Simulation summary

Formula & System & Theory & Remark & Result \\
\hline
gaseous GaH2(OMe) & - & PBE0-D3(BJ) & - & shortest centre–ligand Ga–H bond length 1.539 Å; maximum centre–ligand Ga–H bond distance 1.549 Å; distance from the central Ga to the ligand O atom 1.775 Å; IAO atomic charge at the Ga centre 0.75 e; q(Ga) of the central atom from Bader analysis 1.38 e \\
gaseous [GaH2Me]2 & - & PBE0-D3(BJ) & - & shortest centre–ligand Ga–H bond length 1.545 Å; maximum centre–ligand Ga–H bond distance 1.750 Å; distance from the central Ga to the ligand C atom 1.949 Å; IAO atomic charge at the Ga centre 0.55 e; q(Ga) of the central atom from Bader analysis 1.22 e; spacing between the two central atoms 2.584 Å \\
gaseous GaH3(OMe2)⁻ & doublet, in loosely held pieces, anion of: (dimethyl ether)trihydridogallium & ωB97X-D3(BJ) & the ion is at best metastable & shortest Ga–H interatomic distance 1.618 Å; Ga–O interatomic distance 4.711 Å \\